First-principles data

Task: estimate the HSE06 hybrid DFT result for the F–F complex (FO–FO) in sinoite (Si2N2O) (charge -1, spin 1/2, about Cs symmetry, nucleus: Si with 3 N at 1.77 to 1.80 Å and 2 F at 1.89 to 1.91 Å, with the most spin, mean of 2 alike) (remark: this charge is never the stable one).
Answer: spin density integrated over the atom's Voronoi cell 0.260 electrons, site-projected net spin of s character (PAW sphere) 0.032 electrons, PAW-sphere p spin population of the atom 0.060 electrons and d-projected spin magnetization within the atom's PAW sphere 0.022 electrons